r2SCAN+D3(BJ) gives PbLa₄GeI₄ in C2/m, #12 a calculated band gap of 0.31 eV. rVV10 predicts that a 2D sheet of OsOCl₂ in Immm, #71 (thickness 1 layer) has a calculated band gap of 0.00 eV. HISS gives a (110)-cut slab of ZrMnSrN₃ (~9 Å thick, indexed on the ordered crystal's axes) a calculated band gap of 1.62 eV. HISS+SOC predicts that In₂CuSb₂(001) in P2₁/c, #14 (slab thickness = 5.6 Å) has a calculated band gap of 0.00 eV. DFT-HSE06 gives Mo₂Ta₅(100) in I4/mmm, #139 (slab thickness = 4.8 Å) a calculated band gap of 0.00 eV. r2SCAN+SOC gives AgAuMg₂Ba(100) in I4mm, #107 (slab thickness = 6.7 Å) a calculated band gap of 0.00 eV. SCAN gives GeScBiTe4 in I-4m2 a calculated band gap of 0.00 eV. DFT-HSE06 predicts that the (110) surface of Nb5Mn4Ru in P4/mmm (4.3 Å film) has a calculated band gap of 0.00 eV. r2SCAN+rVV10 gives NiScSi₃(100) in Cmmm, #65 (slab thickness = 3.8 Å) a calculated band gap of 0.00 eV. vdW-DF3-opt2 gives ZnIr₂Hf(110) in Fm3̄m, #225 (slab thickness = 8.8 Å) a calculated band gap of 0.00 eV. HSE06+D3 predicts that HBiSe₂O₆ in Cc, #9 has a calculated band gap of 5.07 eV. DFT-HSE06 predicts that Ga₂Au₂HfLa(112̄0) in P6̄m2, #187 (slab thickness = 8.9 Å) has a calculated band gap of 0.00 eV.